| compound | system | theory | remark | C-F bond distance [angstrom] | min. C-C bond distance [angstrom] | longest C–C bond [angstrom] | height h above the top non-H atom of the adsorbate-free slab [angstrom] |
|---|---|---|---|---|---|---|---|
| bare Si$_{0.5}$Ge$_{0.5}$(100) slab with surface dimers buckled in a p(2 × 2) pattern | C atom (bonded to F and 2 C; one of 2 alike) of intact adsorbed hexafluorobutadiene, θ = 0.82 nm⁻² | r2SCAN+rVV10 | one random arrangement of the alloy | 1.33 | 1.34 | 1.50 | 2.2 |